{"compound": "gaseous MnH(CO)", "system": "name: carbonylhydridomanganese", "method": "ωB97M-V//ωB97X-D3(BJ)", "Mn 3d share of the orbital emptied by vertical ionization [%]": 44, "C 2p share of the orbital emptied by vertical ionization [%]": 34, "O 2p share of the orbital emptied by vertical ionization [%]": 18, "share of the orbital emptied by vertical ionization that lies outside the free atoms' occupied shells [%]": 5, "root-mean-square radius of the orbital emptied by vertical ionization [Å]": 1.5}
{"compound": "gaseous MnBr(CO)4", "system": "name: bromotetracarbonylmanganese", "method": "ωB97M-V//ωB97X-D3(BJ)", "Mn 3d share of the orbital emptied by vertical ionization [%]": 62, "Br 4p share of the orbital emptied by vertical ionization [%]": 25, "O 2p share of the orbital emptied by vertical ionization [%]": 7, "C 2p share of the orbital emptied by vertical ionization [%]": 4, "root-mean-square radius of the orbital emptied by vertical ionization [Å]": 1.7}
{"compound": "gaseous MnH(CO)4", "system": "name: tetracarbonylhydridomanganese", "method": "ωB97M-V//ωB97X-D3(BJ)", "Mn 3d share of the orbital emptied by vertical ionization [%]": 78, "O 2p share of the orbital emptied by vertical ionization [%]": 12, "C 2p share of the orbital emptied by vertical ionization [%]": 9, "root-mean-square radius of the orbital emptied by vertical ionization [Å]": 1.4}
{"compound": "gaseous MnMe(CO)4", "system": "name: tetracarbonyl(methyl)manganese", "method": "ωB97M-V//ωB97X-D3(BJ)", "Mn 3d share of the orbital emptied by vertical ionization [%]": 74, "O 2p share of the orbital emptied by vertical ionization [%]": 12, "C 2p share of the orbital emptied by vertical ionization [%]": 11, "root-mean-square radius of the orbital emptied by vertical ionization [Å]": 1.4}